Computed values

trigonal W$_{2}$SSe$_{3}$ [No. 156] by r²SCAN+rVV10 => volume per atom 20 Å3/atom
cubic NbAlCaSrO$_{6}$ [No. 216] by GGA-PBEsol => E$_{form}$ -3.1 eV/atom
tetragonal CoNiZr$_{4}$ [No. 97] by r²SCAN => volume per atom 18 Å3/atom
monoclinic Hg$_{4}$ZnBeTeSe$_{5}$ [No. 8] by GGA-PBEsol => shear sound speed (polycrystalline) 1.592 km/s, Debye temperature Θ$_{D}$ from the average sound velocity 179.4 K